Simulation summary

TASK on r²SCAN geometries predicts that F-43m ZnTe containing 5.6×10²⁰ cm⁻³ of Cu_Zn defects (3.12% of Zn sites) (regular array of uncharged dopant atoms, r2SCAN+rVV10-optimized cell of the undoped host, spin-orbit effects omitted) (remark: not checked against measurements) has a p/NA of 1.